DFT results

Formula, Space group, Case, Functional, Remark, Energy of formation [eV]
Sc4BiSe2, P21/m, "neutral Sc vacancy (8-fold site), 28-atom cell, from the pure elements", hybrid DFT (HSE06), doubtful: it includes the strain energy of another functional's geometry, 1.4
In3AlN4, Pmn21, "neutral N vacancy (site 2 of 4), 32-atom cell, from the pure elements", PET-OMat-S (machine-learned potential), -, 1.7
Ni4CuAl3, P4/mmm, "neutral Ni-on-Cu antisite defect, 32-atom cell, chemical potentials of the pure elements", PET-OMat-S (machine-learned potential), -, 0.1
ordered Cd0.4Hg0.6Se0.4Te0.6, Cm, "neutral Te-site vacancy (next to 4 Cd), 30-atom cell, chemical potentials of the pure elements", PET-OMat-S (machine-learned potential), -, 2.3
Ti2Fe2IrRhAl2, P-4m2, "neutral Ir-on-Al antisite defect, 32-atom cell, chemical potentials of the pure elements", DFT (r2SCAN), doubtful, 2.9
LaRhPtAl2, P4/nmm, "neutral Pt-site vacancy, 30-atom cell, chemical potentials of the pure elements", DFT (r2SCAN), -, 3.6
Au5Ag2Cu, C2/m, "neutral Cu vacancy, 32-atom cell, from the pure elements", vdW-DF, doubtful: it includes the strain energy of another functional's geometry, 0.3
CdZnO2, Cm, "neutral Zn vacancy (site 3 of 4), 32-atom cell, from the pure elements", BEEF-vdW, doubtful: it includes the strain energy of another functional's geometry, 5.4
Ti2Se3, P21/m, "neutral Se vacancy (3-fold site), 30-atom cell, Se-rich", AM05, doubtful: it includes the strain energy of another functional's geometry, 3.3
CaRuFeSi2, I-4m2, "neutral Ru-site vacancy, 25-atom cell, chemical potentials of the pure elements", r2SCAN+rVV10, doubtful: it includes the strain energy of another functional's geometry, 1.2
Zr3RhCu2Al3, P31m, "neutral Al-site vacancy, 27-atom cell, chemical potentials of the pure elements", PET-OMAD-S (machine-learned potential), -, 2.8
InSiS3, -, "neutral In-site vacancy in a sheet, 30-atom cell, chemical potentials of the pure elements", DFT (r2SCAN), -, 2.0